Ga5AlP2As4 (Pmm2)
functional: DFT (r2SCAN)
volume: 21.9 Å³ per atom

Mg3RuPd2InGa2 (Amm2)
functional: BEEF-vdW
volume: 17.7 Å³ per atom

ordered In0.6Sc0.4N (C2/m)
functional: evGW@r²SCAN
calculated band gap: 2.36 eV

MgVCo4Ga2 (P4/mmm)
functional: AM05
net moment: 0.06 μB per atom